ScZr intermetallic (C2/m) by DFT (r2SCAN) -> interband contribution to ε2 at 3 eV 14, interband contribution to ε2 at 5 eV 6.5
La6CoNiAg2 intermetallic (R-3) by DFT (r2SCAN) -> interband contribution to ε2 at 3 eV 11, interband contribution to ε2 at 5 eV 5.5
CeTiGe (P4/nmm) by DFT (r2SCAN) -> interband contribution to ε2 at 0.5 eV 26, interband contribution to ε2 at 0.75 eV 25, interband contribution to ε2 at 1 eV 22, interband contribution to ε2 at 1.25 eV 17, interband contribution to ε2 at 1.5 eV 17, interband contribution to ε2 at 2 eV 19
ZrAgGaAl intermetallic (Pmmm) by DFT (r2SCAN) -> interband contribution to ε2 at 3 eV 15, interband contribution to ε2 at 5 eV 9.8
LaScPt2Ga intermetallic (I-4m2) by DFT (r2SCAN) -> interband contribution to ε2 at 0.5 eV 60, interband contribution to ε2 at 0.75 eV 44, interband contribution to ε2 at 1 eV 51, interband contribution to ε2 at 1.25 eV 22, interband contribution to ε2 at 1.5 eV 19, interband contribution to ε2 at 2 eV 14
strontium lanthanum selenide SrLaSe2 (P4/mmm) by r2SCAN+rVV10 -> interband contribution to ε2 at 3 eV 0.32, interband contribution to ε2 at 5 eV 7.9
yttrium iridium germanide Y2IrGe2 (C2/m) by DFT (r2SCAN) -> interband contribution to ε2 at 3 eV 14, interband contribution to ε2 at 5 eV 8.9
Hf2TcRu intermetallic (Fm-3m) by DFT (r2SCAN) -> interband contribution to ε2 at 0.5 eV 14, interband contribution to ε2 at 0.75 eV 10, interband contribution to ε2 at 1 eV 7.7, interband contribution to ε2 at 1.25 eV 7.3, interband contribution to ε2 at 1.5 eV 6.1, interband contribution to ε2 at 2 eV 16
Sc3TiAl4 (P4/mmm) by DFT (r2SCAN) -> interband contribution to ε2 at 3 eV 14, interband contribution to ε2 at 5 eV 5.5
Ta5W4 intermetallic (I4/mmm) by DFT (r2SCAN) -> interband contribution to ε2 at 3 eV 19, interband contribution to ε2 at 5 eV 17
La4PS3 (Pm-3m) by r2SCAN+rVV10 -> interband contribution to ε2 at 3 eV 3.4, interband contribution to ε2 at 5 eV 4.8
ZrPt2Ag intermetallic (P4/mmm) by DFT (r2SCAN) -> interband contribution to ε2 at 0.5 eV 6.8, interband contribution to ε2 at 0.75 eV 6.5, interband contribution to ε2 at 1 eV 11, interband contribution to ε2 at 1.25 eV 16, interband contribution to ε2 at 1.5 eV 16, interband contribution to ε2 at 2 eV 20
YHfCu6 intermetallic (Pmm2) by DFT (r2SCAN) -> interband contribution to ε2 at 0.5 eV 91, interband contribution to ε2 at 0.75 eV 49, interband contribution to ε2 at 1 eV 33, interband contribution to ε2 at 1.25 eV 24, interband contribution to ε2 at 1.5 eV 16, interband contribution to ε2 at 2 eV 14
copper vanadium selenide CuV2Se4 (Fd-3m) by DFT (r2SCAN) -> interband contribution to ε2 at 3 eV 10, interband contribution to ε2 at 5 eV 6.9
Ru2Pt3 intermetallic (R-3m) by DFT (r2SCAN) -> interband contribution to ε2 at 3 eV 16, interband contribution to ε2 at 5 eV 5.3
La2CoIn intermetallic (P4/mmm) by DFT (r2SCAN) -> interband contribution to ε2 at 0.5 eV 41, interband contribution to ε2 at 0.75 eV 25, interband contribution to ε2 at 1 eV 24, interband contribution to ε2 at 1.25 eV 29, interband contribution to ε2 at 1.5 eV 29, interband contribution to ε2 at 2 eV 25